{"formula": "CaMg2WN4", "sg": "Pmn21", "case": "electrons", "xc": "r2SCAN + SOC", "highest power factor over relaxation time (300 K) [×10¹⁰ W/(m K² s)]": 15, "highest power factor over relaxation time (600 K) [×10¹⁰ W/(m K² s)]": 31, "highest power factor over relaxation time (900 K) [×10¹⁰ W/(m K² s)]": 37}
{"formula": "Sr9Cu2Zn4O14", "sg": "C2/m", "case": "CB electrons", "xc": "HSE06 + SOC", "highest power factor over relaxation time (300 K) [×10¹⁰ W/(m K² s)]": 4.1, "highest power factor over relaxation time (600 K) [×10¹⁰ W/(m K² s)]": 9.1, "highest power factor over relaxation time (900 K) [×10¹⁰ W/(m K² s)]": 13}